Computed values

crystal, space group, case, theory, result, observed
monoclinic SrCaCd4Sb4, C2/m, -, MACE-MPA-0 (machine-learned potential), bulk modulus B 39 GPa, -
rhombohedral ordered Sc0.5In0.5N, R-3m, "(11-20) slab, 11.5-Å-thick slab", r2SCAN meta-GGA, electron affinity (EA) 3.56 eV, -
cubic niobium metal (Nb), Im-3m, "(110) slab, 9.4-Å-thick slab", DFT (PBE), average nearest-neighbor distance 2.770 Å; extent of the slab's atomic coordinates along the surface normal 6.802 Å; shortest nearest-neighbor distance 2.770 Å, -
tetragonal RuCuAl4, P4/nmm, "(100) slab, 6.2-Å-thick slab", PBE+rVV10L, N(E) within ~0.2 eV of E_F 0.524 states/eV per atom, -
orthorhombic RhPtNiAl3, Amm2, -, MACE-MPA-0 (machine-learned potential), lowest q = 0 optical phonon frequency ν_opt (minus sign if imaginary) 79.02 cm^-1, -
monoclinic Ge6Si3C, Cm, -, PBE+D3(BJ), computed E_gap 0.00 eV, -
monoclinic germanium carbide (GeC), Cm, "Ge-site In (site 5 of 5), substituted fraction x = 1/15", SevenNet-l3i5 (machine-learned potential), substitution energy 1.61 eV, -
rock-salt ScS, Fm-3m, "(001) surface, 10.3 Å film", DFT (PBEsol), average nearest-neighbor distance 2.524 Å; extent of the slab's atomic coordinates along the surface normal 8.059 Å; shortest nearest-neighbor distance 2.460 Å, -
L12 PdCu3, Pm-3m, "(111) slab, 10.6-Å-thick slab", MEAM (force field), specific surface energy 1.29 J/m², -
trigonal Cd3Hg3S3Te2Se, P31m, -, PET-OMAD-S+D3(BJ) (machine-learned potential), formation energy from the elements -0.31 eV per atom, -
rhombohedral ordered Mg0.5Cd0.5Te, R3m, "Cd-site vanadium, 25% V doping, in-plane biaxial strain of +0.75%, (0001) orientation (pseudocubic {111})", DFT (PBEsol), unit-cell edge length a 4.613 Å; c-axis length 21.94 Å; avg. dopant–NN distance (4 neighbors) 2.697 Å; volumetric strain based on volume per atom -1.234 %, -
NaCl-type cadmium selenide, -, -, DFT (PBE), unit-cell edge length a 5.742 Å; ρ 6.713 g/cm³; average nearest-neighbor distance 2.871 Å; mean Se–neighbor distance (6 nearest neighbors) 2.871 Å, CdSe (P63mc): density 5.74 g/cm³ (300 K)